Simulation summary

Q: What does rev-vdW-DF2 give for PH3/H(1 ML, fcc)/Co(0001) (coverage 1.19 per nm², intact)?
A: The shortest adsorbate–surface P–Co distance is 2.21 Å.